DFT results

r²SCAN+rVV10 predicts that WOCl3 [P-1] has a magnetic moment per atom of 0.0 μB per atom. r²SCAN+U gives Rb2CoO3 [Cmcm] a mass density of 4.64 g/cm³ and a formation energy with respect to competing phases of 45 meV per atom.